a-Al2O3 with a surface OH coverage of 7.2 per nm², MoO2Cl2 adsorbed on a full inhibitor layer of methanethiol (bound by MeSH + OH* → CH3S* + H2O; 4.5 per nm²), less one molecule per cell,, in-plane cell area 1.11 nm² by r2SCAN+rVV10 (remark: not checked against measurements; includes a rearrangement of the surface; one patch of a glass that a learned potential made; the slab has a lower form) => molecular adsorption energy (negative if bound) -1.36 eV
Ge in place of one Si atom 6.1 Å below the Si-terminated CoSi2(111) surface by rev-vdW-DF2 (remark: this method missed its lab check on pure metals; the thin clean slab is slightly more stable with its upper planes slid) => substitution energy (Ge taken from solid Ge, Si returned to solid Si) 0.69 eV